{"formula": "CoBr2", "sg": "P-3m1", "case": "(0001) surface, ending in Br over Co", "xc": "r2SCAN+U+rVV10", "outer atoms move out from slab middle (Br) [Å]": 0.01}